First-principles data

crystal & symmetry & system & functional & remark & result \\
\hline
CuAl & C2/m & (100) surface, outer planes as cut: Al/Al/Cu/AlCu at depths of 0.0/0.3/0.5/1.5 Å, axes: 12.1 × 4.1 × 6.9 Å & rev-vdW-DF2 & not checked against measurements & surface energy per unit area (at mid-range chemical potentials) 1.59 J m⁻²; surface energy per unit area (Al-poor limit) 1.65 J m⁻²; surface energy per unit area (Al-rich limit) 1.54 J m⁻² \\
an O vacancy near the interface of orthorhombic Hf0.5Zr0.5O2(100) on amorphous Al2O3 & - & 0.0 Å into the amorphous Al2O3 from interface 1, total charge 0, reaction: among the atoms of the O vacancy + H2, a step that breaks Al-H and Al-H and forms Zr-H and Hf-H & HISS + transition-state theory with a kT/h prefactor & one path at one site in one model; a more direct path may be much lower; a higher saddle may be missing; more than one step, with one saddle converged; the products have a lower arrangement; not checked against measurements & base-10 logarithm of the reverse rate constant (s⁻¹) including zero-point energy at 125 °C 0.6; base-10 logarithm of the reverse rate constant (s⁻¹) including zero-point energy at 400 °C 5.9 \\